{"compound": "MoO₃", "space_group": "Cc", "method": "r2SCAN+rVV10", "mean refractive index change per unit pressure [10⁻³ per GPa]": 14.53, "largest stress-optical coefficient [per TPa]": 30.53, "highest AO figure of merit for longitudinal acoustic waves [10⁻¹⁵ s³/kg]": 28.77, "highest value of the Brillouin figure n⁷p²/(ρv) [10⁻⁹ m² s/kg]": 504}
{"compound": "VO₂F", "space_group": "P1", "method": "DFT-r2SCAN", "ρ_calc [g/cm3]": 3.40, "E_coh [eV/atom]": 5.45}